DFT results

Q: What does r2SCAN meta-GGA give for Ag substituting for Sn in SnGeBi2Se5 (Cm) (1 in 4)?
A: The calculated widest gap near the Fermi level is 0.404 eV and the calculated gap between filled and empty levels is 0.000 eV.

Task: estimate the r2SCAN meta-GGA result for CrB-type MnB(001) (8.8 Å film).
Answer: mean distance to the nearest neighbour 1.960 Å, distance between the film's outermost nuclei 7.410 Å and shortest distance between two atoms 1.759 Å

Task: estimate the BLYP result for the Bi_Sn defect in cubic inverse perovskite Ba3SnN (1 in 8).
Answer: density of states within about 0.4 eV of the Fermi level 1.112 states/eV per atom

Q: What does DFT (PBEsol) give for the neutral Mo_i defect in orthorhombic MoPO4 (Cmcm, orthorhombic) (48-atom cell) (remark: not the ground state; doubtful: the cell isn't fully relaxed)?
A: The net spin moment of the cell is 17.88 μB and the largest spin moment on one atom is 1.862 μB.